{"formula": "YPd2In", "sg": "P63/mmc", "case": "at 9 GPa", "xc": "CHGNet 0.3.0 (machine-learned potential)", "mean atomic volume [Å³ per atom]": 19.0}
{"formula": "CuNbHf", "sg": "P4/nmm, tetragonal", "case": "constrained to the HfMoCu lattice", "xc": "PET-MAD-S 1.6 (machine-learned potential)", "frequency of the lowest Γ-point optical mode (negative values denote imaginary frequencies) [1/cm]": 67.08}
{"formula": "Sn2Ca", "sg": "P-3m1, trigonal", "xc": "PBEsol", "frequency of the lowest Γ-point optical mode (negative values denote imaginary frequencies) [1/cm]": 133.3}
{"formula": "InAgZr", "sg": "F-43m, cubic", "xc": "PBEsol", "Voigt–Reuss–Hill shear modulus [GPa]": 43.72, "Young's modulus (Voigt–Reuss–Hill average) [GPa]": 115.0, "elastic stiffness c11 [GPa]": 151.7, "elastic stiffness c12 [GPa]": 79.35, "elastic stiffness c44 [GPa]": 49.63, "Poisson's ratio (Voigt–Reuss–Hill average)": 0.315}
{"formula": "Nb2Zr3TiN6", "sg": "P-6m2, hexagonal", "xc": "r²SCAN", "mean atomic volume [Å³ per atom]": 11.1}
{"formula": "Sn3MgSr", "sg": "I-4m2, tetragonal", "xc": "vdW-DF3-opt1", "mean atomic volume [Å³ per atom]": 29.0}
{"formula": "GeBiSe3", "sg": "P-31m, trigonal", "xc": "SCAN+rVV10", "CBM effective mass [m_0]": 0.12}
{"formula": "Sn4HgCd3S4", "sg": "Cm, monoclinic", "xc": "r²SCAN-L", "calculated E_gap [eV]": 0.00}